Task: estimate the r²SCAN result for Mg2Pd2In (space group #127).
Answer: unscreened plasma energy of free electrons 6.47 eV, least unscreened plasma energy over polarisations 6.29 eV, lowest plasmon 10.85 eV, plasmonic quality −ε1/ε2 at 633 nm 1.4, sunlight absorbed by an opaque piece 23 % and daylight through a 10 nm film 35 %